Task: estimate the r²SCAN with half a core hole result for an O atom (neighbours Ga at 1.81 Å (which has 4 O), Zn at 1.93 Å (4 O), Zn at 1.95 Å (4 O)) in a-GaZnO (Ga:Zn = 2:1) (pristine, quenched model 7, 1 eV broadening, energies calibrated against the measured ZnO peak) (remark: such values missed their lab check; a learned potential made the glass).
Answer: E_onset (O K-edge, σ = 0.25 Mb) 531.87 eV, normalized first moment of the O K-edge XAS spectrum over 528–548 eV 539.17 eV, location of the 1st of 3 maxima in the O K-edge absorption cross-section 536.4 eV, E_peak (O K-edge XAS, 2nd of 3 peaks) 540.6 eV and position of the 3rd of 3 oxygen K-edge X-ray absorption peaks 544.1 eV

Q: What does B2GP-PLYP-D3(BJ)//ωB97X-D3(BJ) give for the reaction Cr(CO)4(N2)(g) + e⁻ → Cr(CO)4⁻(g) + N2(g) (remark: not checked against measurements; spin-contaminated)?
A: The reaction threshold energy from thermochemistry at 0 K is -0.68 eV.

Task: estimate the DFT (PBEsol) result for cation-deficient wurtzite Zn0.67Mg0.33O with 2.08% of cation sites vacant to compensate Sc on 4.17% of cation sites (σ = 0, Zn29Mg16Sc2O48 SQS (one configuration), lowest path found for P reversal of 48 f.u., no constraint on the path) (remark: not checked against measurements).
Answer: switching barrier E_b 28.5 meV per formula unit

Q: What does hybrid DFT (HSE06) give for a Si atom (bonded to 4 O at 1.58 to 1.79 Å; 5.2 Å from the defect's centre; 4.5 Å into the amorphous SiO2 from the interface) at an O vacancy with added 2 H (charge +4; 0.2 Å into the amorphous SiO2 from the interface) in a stack of a-SiO2/a-InGaZnO4 stack (model 2) (remark: one small model of the interface; atoms move off their sites; the passivant doesn't stay bonded at the defect)?
A: The ground-state intrinsic atomic orbital (IAO) charge on the silicon atom is 1.86 e.

Task: estimate the HSE06 on r²SCAN geometries result for a Ga atom (bonded to 4 O; 2.82 Å from the defect) at interstitial H (charge -1; as H on metal; nearest metals Ga at 1.5 Å, Ga at 2.7 Å, Ga at 2.8 Å, Ga at 3.2 Å and Zn at 3.4 Å) in a-GaZnO (Ga:Zn = 5:1) (remark: such values missed their lab check; a learned potential made the glass; usually not the lowest form at this charge).
Answer: ⁷¹Ga quadrupolar coupling constant C_Q -8.2 MHz

Q: What does r²SCAN on r²SCAN+rVV10 geometries give for a W atom (in F5W; bonded to 5 F, and to O of the surface) of the adsorbed product of the step O-H* + WF6 → O-WF5* + HF on Al2O3 (amorphous, 7.2 surface OH per nm²) (at a coverage of 0.90/nm²) (remark: one small patch, and a learned potential made the glass; the surface is metastable, as it has a lower form; the product may have lower forms; less sure, as electrons probably drifted into a level that the hole pulls down)?
A: The Q_Bader of W (final state, incl. core-hole charge) is 3.18 e and the screening electrons gained by the adsorbate with the core hole (Bader count, which overstates charge transfer) is 0.44.

Task: estimate the LAK on r²SCAN geometries result for a Zn atom (bonded to 4 O; 3.10 Å from the defect) at interstitial H (charge -1; as H on metal; nearest metals Zn at 1.7 Å, Zn at 1.7 Å, Ga at 2.9 Å, Zn at 3.1 Å and Ga at 3.4 Å) in a-InGaZnO (In:Ga:Zn = 1:3:6) (remark: such values missed their lab check; a learned potential made the glass; usually not the lowest form at this charge; the sign means little, as η is near 1).
Answer: ⁶⁷Zn quadrupole coupling C_Q (eQV_zz/h) 14.6 MHz

Q: What does ωB97M-V/SMD//B3LYP-D4 give for the aqueous cleavage of the Sn-O bond of Sn(CH3)(OH)2-OSn(OH)2CH3 (a cluster model of a tin-oxo resist) by acetic acid (explicit solvation by 3 further H2O, 1 mol dm⁻³ etchant, mechanism in which the metal first coordinates the new ligand) (remark: this method missed its lab check; the vibrations don't confirm a saddle; includes the metal's uptake of water; the metal may hold too few waters; forms with a further bridge, which can be much lower, were left out)?
A: The free energy of TS1 (Sn–O formation with H transfer) relative to the isolated reactants at 25 °C is -9.8 kJ mol⁻¹.